amorphous InGaZnO4 of low density (5.24 g/cm³), O atom (bonded to 2 In and 2 Zn; 3.34 Å from the defect) at interstitial H (charge -1; as a hydroxyl; nearest metals Ga at 2.4 Å, Zn at 2.8 Å, In at 2.9 Å, Ga at 3.0 Å and Ga at 3.2 Å) / LAK on r2SCAN geometries (remark: such values missed their lab check; a learned potential made the glass; it may ionize in a larger cell; metals trap two of the electrons, and in HSE06 such forms are almost never as stable as charge +1; includes a lasting rearrangement of the glass) / ¹⁷O C_Q: 2.34 MHz